Within LAK on r2SCAN geometries, an O atom (bonded to 2 Ga and 2 Zn; 3.88 Å from the defect) at an O vacancy (charge +2; the missing O was bonded to 2 In and 2 Zn; nearest metals In at 2.4 Å, Zn at 2.4 Å, In at 2.4 Å, Zn at 2.5 Å and Zn at 3.2 Å) in amorphous InGaZnO4 cooled from the melt at 270 K/ps (remark: such values missed their lab check; a learned potential made the glass) is found to have a quadrupole coupling C_Q of ¹⁷O of 2.54 MHz.